Simulation summary

| Compound | Symmetry | System | Theory | Remark | Result |
|---|---|---|---|---|---|
| amorphous In-Ga-Zn-O (In:Ga:Zn = 2:3:1) | - | Zn atom (bonded to 5 O; 2.48 Å from the defect) at interstitial H (charge +1; as a hydroxyl; nearest metals Zn at 2.5 Å, In at 2.7 Å, Zn at 2.7 Å, In at 2.8 Å and Ga at 3.1 Å) | HSE06 on r²SCAN geometries | such values missed their lab check; a learned potential made the glass; includes a lasting rearrangement of the glass | ⁶⁷Zn C_Q 12.2 MHz |
| [Sn(C6H5O7)(OH)2(H2O)]- in aqueous media | - | octahedral, singlet, ligand bound by 1 alcohol O and 2 carboxyl O, protonated at carboxyl O; ligand, in any protonation state: citrate | ωB97M-V/SMD//B3LYP-D4 with 12 explicit outer waters | - | sum of IAO charges on the outer-shell water molecules -0.24 e |
| amorphous In-Ga-Zn-O (In:Ga:Zn = 1:4:1) | - | O atom (bonded to 1 In and 2 Ga; 3.49 Å from the defect) at interstitial H (charge +1; as a hydroxyl; nearest metals Zn at 2.4 Å, In at 2.7 Å, In at 2.8 Å, Zn at 2.9 Å and Ga at 3.2 Å) | r2SCAN meta-GGA | not checked against measurements; a learned potential made the glass; without the cell's charged background, about 0.2 eV higher per unit of positive charge; with the core hole its sign may differ | initial-state O 1s core-level shift (CLS) from the mean O binding energy in the defect-free film -0.56 eV; O 1s BE shift (initial state only, same atom, defective minus pristine) 0.10 eV |
| F-decorated O vacancy near the interface of amorphous ZrO2 on amorphous SiO2 | - | d_int = 1.2 Å (in a-ZrO2, from interface #1) | HSE06 hybrid DFT | one site in one model; shallow levels aren't counted; includes a wider rearrangement of the stack; its depth differs with its charge | Fermi-level-independent charge state in the band gap of amorphous ZrO2 1 e |
| magnesium- and hafnium-codoped wurtzite AlN, with 16.7% and 16.7% of cation sites occupied, respectively | - | (0001) layer under equibiaxial strain of -1%, one Al32Mg8Hf8N48 special quasi-random cell, domain-wall-free polarity inversion through the h-BN-like layered structure | DFT (PBEsol) | not checked against measurements | barrier height for polarization switching 290.7 meV per formula unit; relative energy of the reversed state (initial state = 0, dopants not redistributed) -5.9 meV per formula unit; spontaneous polarization Ps (half the switched charge along c) 121.6 μC cm⁻² |
| 3C-silicon carbide | - | N(i), 3C polytype, charge -1, C1 symmetry, local vibrational mode: the highest of 2 | PBEsol at r²SCAN's lattice | - | harmonic frequency ω 1338 cm^-1 |
| a-In-Ga-O (cation ratio In:Ga = 1:2) | - | O atom (bonded to 4 Ga at 1.83 to 2.10 Å), quenched structure 8, no defects | LAK on r²SCAN geometries | such values missed their lab check; a learned potential made the glass | C_Q (e²qQ/h) of ¹⁷O -2.73 MHz |
| HCOOH* dissociation into HCOO* + H* on the Mo(321) surface at an acac coverage of 1.8 nm⁻² | - | 1.67 nm² cell, acac: acetylacetonate | r²SCAN+rVV10//rev-vdW-DF2 | the same calculation in rev-vdW-DF2 missed its lab check on clean surfaces' barriers; the layer has a lower arrangement that the search missed | forward activation barrier from the adsorbed reactant 0.50 eV; ETS − E(separately adsorbed products) 2.30 eV |
| Ta(CH3O)4(NH2)(ads) on nitrogen-terminated ε-TaN(10-11) | - | - | rev-vdW-DF2 | this method missed its lab check; a bond is so stretched that an adsorbate may be little more than its pieces; some starts fell apart, so it may be short-lived | energy of formation from Ta(s), CH4(g), H2O(g), NH3(g) and H2(g) -3.42 eV |
| reaction MoH2Cp2* + H* → MoH2(Cp)* + CpH* on Si-terminated tetragonal MoSi2(112) precovered with 7.3 H per nm² | - | cell cross-section 1.65 nm^2 | r²SCAN+rVV10//rev-vdW-DF2 | the same calculation in rev-vdW-DF2 missed its lab check on clean surfaces' barriers; the surface itself rearranges; the path may rise further; only an estimate, as no saddle converged | Ea relative to separately adsorbed reactants 1.78 eV |
| atomic Cl coadsorbed with a pre-existing CH3 adlayer (5.2 nm⁻²) on Si-terminated NiSi2(111) | - | cell cross-section 1.15 nm^2 | rev-vdW-DF2 | - | Bader net charge Q_ads -0.73 e; work function shift upon adsorption 0.19 eV; maximum harmonic vibrational wavenumber of the adsorbate 270 cm^-1 |
| α-cristobalite SiO2(101) with 4.9 single silanols per nm² | - | band of the C-H stretch of CH2 bonded to C and N (the lower in wavenumber of 2 such; 3 modes per cell) at the reacting site after the step O-H* + Hf(NEt2)4 → O-Hf(NEt2)3* + HNEt2, 1.6 nm² cell | DFT (PBEsol) | the product may have lower forms | average length of the bonds undergoing the stretching vibration 1.115 angstrom |
| fragmentation of adsorbed CHNH into CH and NH adspecies on Al-terminated NiAl(100) | - | - | harmonic transition-state theory on rev-vdW-DF2 | this method missed its lab check on barriers | base-10 logarithm of the forward reaction rate constant in s⁻¹ at 200 °C 2.3; base-10 logarithm of the forward reaction rate constant in s⁻¹ at 300 °C 4.3; base-10 logarithm of the forward reaction rate constant in s⁻¹ at 400 °C 5.8; log₁₀(k_−1/s⁻¹), reverse step, per site with θ = 1 for each reacting adsorbate, T = 300 °C 2.2 |
| (100)-oriented freestanding β-Ga2O3 (C2/m) film 6 cation layers thick | - | indexed on a 12.2 × 3.0 × 5.8 Å cell, 2×1 supercell, clean, 1 In substituting for Ga per 35 Å² cell in the second cation layer | LDA on r²SCAN+rVV10 geometries | not checked against measurements | solution energy (taking up bixbyite In2O3 and giving off β-Ga2O3) 0.257 eV per In; change in vacuum-level discontinuity on dopant incorporation (surface near the dopants minus remote surface) -0.14 eV |
| NH2O⁻-mediated Si–N bond breaking in the Si(NH2)3-N(SiH3)2 cluster model of silicon nitride in water | - | 1 M etchant, 3 more waters treated explicitly, associative channel | ωB97M-V/SMD//B3LYP-D4 | this method missed its lab check; no saddle was found, so a constrained structure stands in for it | ΔG of TS1 for Si-O bond formation at 25 °C with respect to the separate reactants 39.8 kJ/mol |
| reaction Cu(P(CH3)3)Cp(g) + 1/6 (CH3)3CNH2(g) → Cu(s) + CpH(g) + P(CH3)3(g) + 1/6 CH3CCH(g) + 1/6 HCN(g) | - | - | ωB97M-V with measured sublimation enthalpies | this method missed its lab check | heat of reaction at 298 K (ΔH) 0.56 eV |
| amorphous In-Ga-Zn-O (In:Ga:Zn = 1:3:6) | - | O atom (bonded to 2 In and 2 Zn at 1.95 to 2.27 Å), quenched structure 6, no defects | LAK on r²SCAN geometries | such values missed their lab check; a learned potential made the glass | C_Q (e²qQ/h) of ¹⁷O -2.32 MHz |
| CH3CH(CH3)OH* → CH3CH(CH3)O* + H* on Rh(111) already carrying 3.0 × 10¹⁴ PF3/cm² | - | cell cross-section 1.01 nm^2 | harmonic transition-state theory on rev-vdW-DF2 | this method missed its lab check on clean surfaces' barriers; may be too fast, as any rise to the separated fragments isn't counted | base-10 logarithm of the forward reaction rate constant in s⁻¹ at 200 °C 5.6; base-10 logarithm of the forward reaction rate constant in s⁻¹ at 300 °C 6.9; base-10 logarithm of the forward reaction rate constant in s⁻¹ at 400 °C 7.8 |
| hexagonal La2O3 | P-3m1 | Co on La's site, charge +1, spin 5/2, about C3v symmetry, nucleus: La with 7 O at 2.36 to 2.67 Å, 3.99 Å from the atom with the most spin, mean of 6 alike | DD-PBE0 on HSE06 geometries | - | N↑ − N↓ in the atom's Voronoi cell 0.004 electrons |
| fluorinated (001) surface of monoclinic HfO2 with a bridging F coverage of 7.6 nm⁻² | - | C atom (in C5HF6O2; bonded to 3 F and C; C-F 1.33 to 1.34 Å, C-C 1.54 Å) of reacted hexafluoroacetylacetone (enol) (split into C5HF6O2 (on Hf) and H (on O)), coverage 0.95 × 10¹⁴ cm⁻² | PBEsol ΔSCF on r²SCAN+rVV10 geometries | not checked against measurements; one of several forms of this termination; the surface is metastable, as it has a lower form; other products may be lower | ΔEB(C 1s) relative to the free Hhfac molecule's C bonded to 3 F and C (non-H neighbours at 1.32, 1.34, 1.35 and 1.54 Å) -0.78 eV |
| the reactant complex of the gas-phase ligand exchange Rh(CH3)F5 + Al(CH3)3 → Rh(CH3)2F4 + Al(CH3)2F | - | quartet | ωB97M-V//ωB97X-D3(BJ) | not checked against measurements; a species has a lower, rearranged form; a species is a high-lying quartet, not what would really form | enthalpy at 298 K with respect to the infinitely separated reactants -407.1 kJ/mol |
| bare β-Si3N4(10-10) | - | Cl atom (bonded to Si, and to Si of the surface) of intact adsorbed SiH2Cl2, coverage 0.76 per nm² | r²SCAN+rVV10 | at best metastable, as a reacted form is lower | r(Cl-Si) 2.27 angstrom; adsorbate–surface Cl–Si bond length 2.26 angstrom; height relative to the topmost heavy atom of the surface before adsorption 2.5 angstrom |
| first Ge-S hydrolysis transition state (GeS2 cluster model GeH2(OH)-SGeH3, aqueous) | - | 3 further explicit waters, in pure water, associative path; at this point: Ge-O forms and 2 H transfers | B3LYP-D4/C-PCM | - | interatomic distance r(Ge-S) for the bond to the departing group 2.533 angstrom; modulus of the imaginary frequency ωi 732 cm^-1; incipient Ge–O bond length 1.970 angstrom; angle between the forming bond and the leaving-group bond 178 ° |
| amorphous In-Ga-Zn oxide (In:Ga:Zn = 1:1:2) | - | O atom (bonded to 1 In, 1 Ga and 2 Zn at 1.84 to 2.21 Å), defect-free, quenched sample 8 | r²SCAN with semicore states | such values missed their lab check; a learned potential made the glass | C_Q (e²qQ/h) of ¹⁷O 3.80 MHz |
| bixbyite indium oxide | - | Ir(In), charge +3, spin 3/2, on the In site with 6 O at a mean 2.18 Å, about S6 symmetry, nucleus: In with 6 O at 2.12 to 2.26 Å, 6.12 Å from the atom with the most spin, mean of 6 alike | r²SCAN on HSE06 geometries | - | NQCC of ¹¹⁵In 100 MHz; N↑ − N↓ in the atom's Voronoi cell 0.000 electrons |
| Ga vacancy near the interface of Si3N4 on polar Al0.25Ga0.75N | - | depth 5.8 Å into Al0.25Ga0.75N from interface 1 (metal-face Al0.25Ga0.75N(0001)/Si3N4 interface), bonded to 4 N | r2SCAN meta-GGA | one site in one model; a broken-symmetry spin state; the same calculation in HSE06 missed its lab check | effective correlation energy U_eff at charge state 0 1.76 eV |
| MgCp2 adsorbed on hydroxylated rutile SnO2(110), with 4.7 terminal OH and 4.7 bridging OH per nm² | - | molecularly adsorbed at 0.78 per nm² | r²SCAN+rVV10 | partly dissociated, with a bond stretched by over 18%; the gap nearly closes, so it's sensitive to the cell and method | sum of the net atomic Bader charges over the adsorbate 0.78 e; vacuum-level change caused by the adsorbate -0.85 eV; unsigned net spin moment of the adsorbate by Hirshfeld population analysis 0.83 μ_B |
| WC | P-6m2 | Ge on C's site, rich limits set by the pure elements or spontaneous vacancies, ignoring other compounds | optB86b-vdW on r²SCAN geometries | not checked against measurements | defect formation energy of dissolved Ge, W-rich chemical potentials, bulk Ge reference 4.17 eV; defect formation energy of dissolved Ge, C-rich chemical potentials, bulk Ge reference 4.66 eV |
| HfZrO4 | Pc | Sc on Hf's site next to Sc on Hf's site, polar orthorhombic phase, Hf and Zr in alternate (001) planes, charge -1, spin 1/2, about C1 symmetry, nucleus: Hf with 7 O at 2.03 to 2.28 Å, 4.67 Å from the atom with the most spin | HSE06 hybrid DFT | this charge is never the stable one; the isotropic part lacks core polarization | principal component of A(¹⁷⁷Hf) with the smallest absolute value 3.49 MHz; principal component of A(¹⁷⁷Hf) with the second-largest magnitude 3.54 MHz; principal component of A(¹⁷⁷Hf) with the largest absolute value 6.65 MHz |
| H transfer from HCOOH* to hfac* to form Hhfac* and HCOO* on the Ir(100) surface | - | Hhfac: hexafluoroacetylacetone (enol), hfac: hexafluoroacetylacetonate | harmonic transition-state theory on RPBE//rev-vdW-DF2 | - | common logarithm of the rate constant of the forward reaction in s⁻¹ per site, at 200 °C and unit coverages 8.2; common logarithm of the rate constant of the forward reaction in s⁻¹ per site, at 300 °C and unit coverages 8.9; common logarithm of the rate constant of the forward reaction in s⁻¹ per site, at 400 °C and unit coverages 9.3; log₁₀(k_−1/s⁻¹), reverse step, per site with θ = 1 for each reacting adsorbate, T = 300 °C 6.4 |
| cubic magnesium oxide | Fm-3m, No. 225 | B(Mg)-Na(Mg) complex, defect charge of 0 | r2SCAN meta-GGA | such values missed their lab check | initial-state O 1s core-level shift ΔEB with respect to the perfect crystal for the atom at 3.8 Å from the defect centre -0.78 eV; initial-state O 1s core-level shift ΔEB with respect to the perfect crystal for the atom at 3.9 Å from the defect centre -0.78 eV |
| amorphous Ga-Zn oxide (Ga:Zn = 1:1) | - | Ga atom (bonded to 4 O; 2.97 Å from the defect) at an O vacancy (charge 0; the missing O was bonded to 1 Ga and 3 Zn; nearest metals Zn at 1.6 Å, Ga at 1.6 Å, Zn at 1.8 Å, Ga at 3.0 Å and Zn at 3.0 Å) | HSE06 on r²SCAN geometries | such values missed their lab check; a learned potential made the glass | NQCC C_Q for Ga-71 21.2 MHz |